First-principles data

At the r²SCAN+rVV10 level, KAuTe [P63/mmc] shows a C11 of 96.3 GPa, a C12 of 51.7 GPa, a C13 of 13.0 GPa, a C33 of 30.0 GPa and a C44 of 13.7 GPa.

According to r²SCAN, Zn6AuAg2 [No. 12] has a reflectance at 450 nm of 67 %, a reflectance at 550 nm of 75 %, a reflectance at 633 nm of 83 % and a reflectance at 650 nm of 84 %.

At the r²SCAN level, HgAl4O7 [C2/c] shows a convex hull distance ΔE_hull of 65 meV atom⁻¹, a cohesive energy (E_coh) of 5.65 eV per atom, a calculated density of 4.68 g/cc and a formation enthalpy with spin-orbit coupling of -2.756 eV per atom.

According to r²SCAN, CaLaCu2 [Amm2] has a ratio of absorption cross-section to particle volume for a small sphere suspended in water at wavelengths of 400 to 700 nm of 32 μm²/μm³ and a ratio of absorption cross-section to particle volume for a small sphere suspended in water at wavelengths of 700 to 1350 nm of 5.4 μm²/μm³.

According to r²SCAN, FeMnZrP2 [No. 119] has a compression modulus of 213 GPa.

According to r²SCAN, Sc4SbS3 [No. 194] has a plasma frequency ωp of 3.43 eV, a Fermi velocity vF (rms) of 3.94 ×10⁵ m/s, a product of resistivity and mean free path of 17.8 ×10⁻¹⁶ Ω m², a minimum plasma energy ħω_p of 1.63 eV, a Drude plasma energy (maximum over directions) of 4.04 eV and a ρλ along the most favorable axis of 13.1 ×10⁻¹⁶ Ω m².

At the r²SCAN level, V6CN3 [No. 146] shows an atomic volume of 9.8 A^3/atom.

At the r²SCAN+U shifted to the HSE06 gap level, double perovskite MnNiSm2O6 shows a refractive index extrapolated to infinite wavelength of 2.32, a high-frequency relative permittivity of 5.39, a n(589 nm) of 2.45, a Δn(λ → ∞) of 0.034, a birefringence value (Δn) at λ = 589 nm of 0.043 and an Abbe number of 11.

At the r²SCAN+rVV10 shifted to the HSE06 gap level, C14H14MnN2O5S2 [C2/c] shows a refractive index extrapolated to infinite wavelength of 1.76, a high-frequency relative permittivity of 3.10, a n(589 nm) of 1.80, a Δn(λ → ∞) of 0.308, a birefringence value (Δn) at λ = 589 nm of 0.351 and an Abbe number of 28.

According to r²SCAN, GaAg3La2 [No. 44] has an interband imaginary permittivity ε″ at 0.5 eV of 80, an interband imaginary permittivity ε″ at 0.75 eV of 50, an interband imaginary permittivity ε″ at 1 eV of 37, an interband imaginary permittivity ε″ at 1.25 eV of 25, an interband imaginary permittivity ε″ at 1.5 eV of 19 and an interband imaginary permittivity ε″ at 2 eV of 14.

At the r²SCAN+rVV10 level, Ni2(m-dobdc) (C8H2Ni2O6) shows an electron effective mass mn* (density of states) of 16 m_e, a Nc at 300 K of 1.7e+21 per cm³, an energy separation to the next conduction band of the same spin of 0.00 eV, an effective mass (holes) of 21 m_e, a valence-band density-of-states effective mass of 12 m_e and a Nv at 300 K of 1.1e+21 per cm³.

At the r²SCAN level, Rh4MgY5 [No. 123] shows a formation energy from the elements of -0.72 eV per atom.

At the r²SCAN level, Fe2Pd6Ge [Fmmm] shows a 3d orbital population per Fe atom (occupied states) of 6.4, an EF-referenced center of mass of the occupied Fe 3d partial DOS of -3.99 eV, a 4d orbital population per Pd atom (occupied states) of 9.3, an EF-referenced center of mass of the occupied Pd 4d partial DOS of -3.18 eV, a 4s orbital population per Ge atom (occupied states) of 1.4 and an EF-referenced center of mass of the occupied Ge 4s partial DOS of -9.61 eV.

At the r²SCAN+rVV10 level, ordered AgAlTe0.5Se1.5 [No. 5] shows a shortest Al–Se distance of 2.40 angstrom, a shortest Al–Te distance of 2.60 angstrom and a shortest Ag–Se distance of 2.64 angstrom.

According to r²SCAN, TiNbSi2P2 [P4mm] has a 3d-projected local density of states at the Fermi level per eV per titanium atom of 0.53, a 4d-projected local density of states at the Fermi level per eV per niobium atom of 0.44, a 3p-projected local density of states at the Fermi level per eV per silicon atom of 0.10 and a 3p-projected local density of states at the Fermi level per eV per phosphorus atom of 0.15.

According to r²SCAN, WTi [No. 38] has a mean Ti Bader volume of 11.1 Å³ and a mean W Bader volume of 21.0 Å³.